First-principles data

V_Ru in a-Ru₃₇Ta₃₇N₂₆, sample mean, one value per site by PBEsol on r²SCAN geometries (remark: not checked against measurements; a learned potential made the glass; only 2 sites gave a value; sites were chosen for an easy hop of the host's atom) => Em (adjacent Ru atom into the vacancy) 1.39 eV
V_Ru in a-Ru₈₀P₂₀, sample mean, one value per site by PBEsol on r²SCAN geometries (remark: not checked against measurements; a learned potential made the glass; sites were chosen for an easy hop of the host's atom) => Em (adjacent Ru atom into the vacancy) 0.96 eV
V_Ru in a-Ru₅₀Ta₅₀, sample mean, one value per site by RPBE on r²SCAN geometries (remark: not checked against measurements; a learned potential made the glass; only 2 sites gave a value; sites were chosen for an easy hop of the host's atom) => Em (adjacent Ru atom into the vacancy) 0.62 eV
V_Ru in a-Ru₅₀Zr₅₀, sample mean, one value per site by RPBE on r²SCAN geometries (remark: not checked against measurements; a learned potential made the glass; sites were chosen for an easy hop of the host's atom) => Em (adjacent Ru atom into the vacancy) 0.94 eV
V_Ru in a-Ru₇₀Ta₃₀, sample mean, one value per site by RPBE on r²SCAN geometries (remark: not checked against measurements; a learned potential made the glass; sites were chosen for an easy hop of the host's atom) => Em (adjacent Ru atom into the vacancy) 0.39 eV